DFT results

Crystal  Space group  Case  Theory  Remark  Result  expt.
CoFe  -  (001) film, about 8 Å thick ({110} on the underlying cubic axes), with Ru for the outermost Fe  r2SCAN meta-GGA  doubtful  vacuum work function 5.36 eV  -
Ga2AlAs3  P3m1, trigonal  (11-20) surface plane, slab thickness = 10.2 Å  HSE06@PBE  -  calculated E_g^dir 1.759 eV  -
NaAlSi  -  slab model of the (100) surface, ca. 8 Å thick  r²SCAN+D3(BJ)  -  CBM depth below vacuum 3.22 eV  -
NaGeNO  Pca2_1, orthorhombic  -  DFT (PBEsol)  -  conduction-band effective mass 0.33 m_e  -
Ga4In4As3PSb4  P3m1, trigonal  -  DFT (PBE)  -  ρ_calc 5.226 g/cm3; average nearest-neighbor distance ⟨d_NN⟩ 2.565 Å; length of lattice vector a 8.708 Å; lattice constant c 7.166 Å; avg. distance from As to its 4 NNs 2.638 Å; avg. distance from P to its 4 NNs 2.561 Å  -
Ti4NbRu5  P4/m, tetragonal  -  DFT (PBEsol)  -  cell volume per atom 14.4 Å^3/atom  -
HfTi2ZrO8  P422, tetragonal  -  HSE06 hybrid DFT  doubtful: it includes the strain energy of another functional's geometry  energy relative to the composition-weighted average of Hf3ZrO8 and Ti3ZrO8 in their P-42m forms -50.39 meV per atom  -
TaNb3  -  (110) film, about 12 Å thick, with Ag for the outermost Nb  DFT (PBEsol)  -  average nearest-neighbor distance ⟨d_NN⟩ 2.764 Å; separation of the outermost nuclei along the surface normal 9.234 Å; nearest-neighbor distance between a substituted site and the rest of the film 2.813 Å  -
Bi2O2S  I4/mmm  -  HSE06@PBE  -  calculated energy band gap 1.51 eV  -
Cd3PbS2Se2  I4/mmm, tetragonal  -  r²SCAN+rVV10  doubtful: it includes the strain energy of another functional's geometry  energy relative to the composition-weighted average of Pb2SSe and Cd2SSe in their P4/mmm forms 22.24 meV per atom  -
cobalt distannide (CoSn2)  I4/mcm, tetragonal  (101) surface plane, slab thickness = 6.1 Å  r²SCAN+rVV10  -  vacuum work function 4.42 eV  -
selenium (Se)  Pbam, orthorhombic  (110) surface plane, slab thickness = 10.9 Å  DFT (PBEsol)  doubtful: differences from other cells or methods may come from unequal k-meshes, smearings or other settings  surface energy γ 0.12 J/m²  Se (P3121): mean surface energy 0.291 J/m² (sessile drop)
Ti2CSn MAX phase  P6_3/mmc, hexagonal  substitutional B on the C site (B_C), (0001) biaxial strain ε_∥ = +1.6% (ordered-cell indexing), 12.5% B  DFT (PBEsol)  -  electronic density of states near the Fermi level (within about 0.4 eV) 0.465 states/eV per atom  -
diindium pentatelluride (In2Te5)  -  atomically thin sheet  r²SCAN+D3(BJ)  -  ionization potential (IP) 5.18 eV  -
Si2CGe  Pmn21  Al substituting for Si (4-fold site), 1 in 16  PBE+D3(BJ)  -  electronic density of states near the Fermi level (within about 0.4 eV) 0.138 states/eV per atom  -
K4IrO4  I4/m, tetragonal  (100) surface plane, slab thickness = 7.8 Å  PW91  -  CBM depth below vacuum 0.93 eV  -
ordered AlAs0.5Sb0.5  F-43m, cubic  substitutional Si on the As site (Si_As), 12.5% Si doping  DFT (PBEsol)  -  length of lattice vector a 11.85 Å; mean distance between the dopant and its 4 nearest neighbours 2.459 Å; relative change in volume per atom -0.181 %  -
CoAlO3  R-3, rhombohedral  -  PET-OMat-S (machine-learned potential)  -  cell volume per atom 8.7 Å^3/atom  -
Ca3MgOF6  Pmn2_1, orthorhombic  -  DFT-LDA  doubtful  directional harmonic mean hole mass ⟨1/m_h*⟩⁻¹ 8.369 m_e  -
TaNb2Sb  Ama2, orthorhombic  -  WC  doubtful: it includes the strain energy of another functional's geometry  energy relative to the composition-weighted average of Nb3Sb and Ta3Sb in their Pm-3n forms 0.126 meV per atom  -
C3Si7  Imm2, orthorhombic  -  DFT (PBE)  -  ΔE_f 0.10 eV/atom  -
SnPtSe2S2  -  atomically thin sheet  WC  doubtful: it includes the strain energy of another functional's geometry  mixing energy relative to isostructural SnPtSe4 and SnPtS4 sheets -3.077 meV per atom  -
TiSnS4  Imma, orthorhombic  (110) surface plane, slab thickness = 7.6 Å  PBE+rVV10L  -  ionization potential (IP) 6.21 eV  -
AgCu2Sn  P2_1/m, monoclinic  (010) surface plane, slab thickness = 8.7 Å  DFT-LDA  -  electronic density of states near the Fermi level (within about 0.2 eV) 0.301 states/eV per atom  -